{"formula": "scheelite-type potassium tetraoxoruthenate(VII)", "case": "(110) plane strained biaxially by +4.5%, remaining dimensions unchanged", "xc": "PBEsol", "net magnetization [μ_B/atom]": 0.17}
{"formula": "Mn2Co3Ni3", "sg": "Pmm2", "case": "shear strain of +2.25% between the [100] and [001] directions", "xc": "r2SCAN", "net magnetization [μ_B/atom]": 1.71}
{"formula": "potassium trichloridocuprate(II)", "sg": "Pm-3m", "case": "at the lattice parameters of KCdCl3", "xc": "revPBE+D3(BJ)", "net magnetization [μ_B/atom]": 0.00}
{"formula": "Fe", "sg": "Im-3m", "lab value": "saturation moment per atom = 2.22 μB (from saturation magnetisation)", "xc": "LDA", "net magnetization [μ_B/atom]": 1.96}
{"formula": "NiTlFeO4", "sg": "Pnma", "xc": "PBE+U", "net magnetization [μ_B/atom]": 0.00}
{"formula": "vanadium(IV) oxide", "sg": "Pmc21", "xc": "PBE", "remark": "not the ground state", "net magnetization [μ_B/atom]": 0.00}
{"formula": "Gd2SeS", "sg": "R-3m", "xc": "PBEsol", "net magnetization [μ_B/atom]": 0.00}
{"formula": "Rb2Cr2O3F2", "sg": "Cm", "xc": "r2SCAN", "net magnetization [μ_B/atom]": 0.00}
{"formula": "calcite-type manganous carbonate", "xc": "r2SCAN+rVV10", "net magnetization [μ_B/atom]": 0.00}
{"formula": "Pt3Fe", "sg": "Pm-3m", "case": "at the lattice parameters of Ni3Fe", "lab value": "unstrained Pt3Fe (disordered fcc, Fm-3m): saturation moment per atom = 1 μB (disordered by cold working, low temperature)", "xc": "PBEsol", "net magnetization [μ_B/atom]": 0.81}
{"formula": "HfVN2", "sg": "P-3m1", "xc": "revPBE", "net magnetization [μ_B/atom]": 0.33}
{"formula": "LuCrAsS", "sg": "P4/nmm", "xc": "PBEsol", "net magnetization [μ_B/atom]": 0.00}
{"formula": "V3MoO6", "sg": "R3", "case": "+2.4% biaxial strain in the (0001) plane, other dimensions held", "xc": "PBEsol", "remark": "doubtful", "net magnetization [μ_B/atom]": 0.31}
{"formula": "Co3Au", "sg": "Pm-3m", "case": "+3% uniaxial strain along [111]", "xc": "PBE", "net magnetization [μ_B/atom]": 1.30}
{"formula": "IrCoAl2", "sg": "P4/mmm", "case": "+2.4% [100] uniaxial strain", "xc": "PBEsol", "net magnetization [μ_B/atom]": 0.04}
{"formula": "Ti6Fe7Cd16", "sg": "Fm-3m", "xc": "PBE", "net magnetization [μ_B/atom]": 0.42}